DFT results

formula & symmetry & case & method & remark & result \\
\hline
BaGeBr$_{6}$ & Fm$\bar{3}$m & - & PET-MAD-S 1.6 (machine-learned potential) & - & compression modulus 20 GPa \\
VHfSe3Te & Pm & - & r2SCAN+D3(BJ) & - & mean Hf-site bond distance (CN = 6) 2.705 Å \\
InGaPSb & R3m & -1.5% [11$\bar{2}$0] uniaxial strain & DFT-r2SCAN & - & strain energy per atom 1.581 meV/atom; uniaxial stress σ (positive in tension) -1.208 GPa \\
SrHfSb$_{2}$O$_{8}$ & P$\bar{3}$ & with the lattice vectors of SrHfP$_{2}$O$_{8}$ & DFT-HSE06 & - & calculated energy gap 3.81 eV \\
IrPtNi$_{2}$Al$_{4}$ & R$\bar{3}$m & - & DFT-HSE06 & - & N(E) within ~0.2 eV of E$_{F}$ 0.291 states/eV per atom \\
RbKBrI & P4/mmm & (110)-plane biaxial strain: -0.8% & DFT (LDA) & - & calculated lowest direct band-gap energy E$_{dir}$ 3.776 eV \\
Hf4MgN2Te & P-6m2 & - & DFT-r2SCAN & - & ΔE$_{f}$ -1.03 eV per atom \\
CoTiCl$_{6}$ & R$\bar{3}$ & - & PBE0 & - & net magnetization 0.38 μB/atom \\
Cr$_{2}$TiTa$_{2}$C$_{5}$ & R3m & - & DFT-PBEsol & doubtful & N(E) within ~0.2 eV of E$_{F}$ 0.644 states/eV per atom \\
Ir$_{3}$PtAl$_{4}$ & P2/m & - & MVS & - & optical reflectance for 589 nm light 49.60 %; 589 nm refractive index 2.808; k at 589 nm 2.790; 193 nm refractive index 2.184; k at 193 nm 1.766 \\
NbReSTe3 & P3m1 & - & r2SCAN+rVV10 & - & mean atomic volume 24.1 Å^3/atom \\
Cu7Sn3 & C2/m & +3% uniaxial strain along [001], other dimensions held & DFT (LDA) & - & N(E) within ~0.2 eV of E$_{F}$ 0.312 states/eV per atom \\
U$_{2}$CoPtGa & Pmc2$_{1}$ & - & DFT-PBEsol & - & N(E) within ~0.2 eV of E$_{F}$ 1.681 states/eV per atom; spin polarisation in the vicinity of the Fermi level 6.84 %; maximum local spin moment 0.333 Bohr magnetons \\
Zr$_{3}$NbAl$_{2}$C$_{2}$ & P$\bar{3}$m1 & P$\bar{3}$m1 ordering, 17% unlike pairs & DFT-r2SCAN & - & mean atomic volume 16.6 Å^3/atom \\
La$_{3}$NdTe$_{4}$Cl$_{4}$ & Pmm2 & - & DFT-PBEsol & - & mean atomic volume 27.1 Å^3/atom \\
PtAgF$_{6}$ & R$\bar{3}$ & +1% [1$\bar{1}$00] uniaxial strain & DFT (LDA) & - & calculated energy gap 0.00 eV \\
Nb3Mo13 & Amm2 & - & DFT-r2SCAN & - & a 8.964 Å; unit-cell edge length b 6.357 Å; unit-cell parameter c 9.000 Å; crystallographic density D$_{x}$ 9.882 g/cm3; average nearest-neighbor distance 2.735 Å; minimum first-shell distance around Nb 2.747 Å \\
InAl$_{2}$ & P$\bar{3}$m1 & (0001)-plane biaxial strain: -3%, cell clamped out of plane & vdW-DF-cx & - & N(E) within ~0.2 eV of E$_{F}$ 0.405 states/eV per atom; ⟨v$_{F}$⟩ 12.85 10⁵ m/s \\
BaSrCa$_{2}$Bi$_{2}$O & I4mm & - & AK13 & - & electron band mass 0.29 m₀ \\
Ca$_{2}$LaAg$_{2}$Ga$_{7}$ & R$\bar{3}$m & - & AM05 & - & calculated energy gap 0.00 eV \\
BaMg2LaFe & P4/mmm & - & DFT-PBEsol & - & N(E) within ~0.2 eV of E$_{F}$ 0.924 states/eV per atom; G$_{H}$ 22.82 GPa; Young's modulus E in the Hill approximation 57.03 GPa; stiffness matrix element C11 75.18 GPa; stiffness matrix element C12 2.80 GPa; stiffness matrix element C13 19.97 GPa \\
Heusler TiCu$_{2}$Al & - & - & DFT-PBEsol & - & N(E) within ~0.2 eV of E$_{F}$ 0.419 states/eV per atom; ⟨v$_{F}$⟩ 5.010 10⁵ m/s \\
CdSnO$_{2}$ & Pmm2 & - & SCAN+rVV10 & - & electron band mass 0.25 m₀ \\
Ag$_{5}$Au$_{2}$ & I4/mmm & (100)-plane biaxial strain: +2% & DFT-HSE06 & - & mean atomic volume 18.1 Å^3/atom \\